{"compound": "Bi3SbBrCl3", "space_group": "C2/m, No. 12", "method": "r²SCAN+rVV10, averaged at 300 K", "mean hole effective mass m_h* [m0]": 0.72}
{"compound": "GeI2", "space_group": "P6_3mc, No. 186", "method": "r²SCAN, of the electrons alone, at long wavelengths", "n_max − n_min": 0.581, "refractive index": 2.694}